compound  case  functional  remark  segregation energy from a substitutional site in bulk Cu (negative if bound) [eV]
V at the Σ5 symmetric tilt grain boundary on the (310) plane with [001] tilt axis in fcc Cu  substituting on the most compressed Cu site, one solute atom per 0.81 nm²  r2SCAN meta-GGA  this method missed its lab check  0.37